First-principles data

Compound	Space group	Case	Functional	Surface energy [J/m2]
(11-20) strontium cerium oxide surface	P3m1, #156	3.9 Å thick layer	PBE+D3	0.90
(001) Fe2Co3 surface	C2/m, #12	4.0 Å thick layer	MEAM (force field)	2.46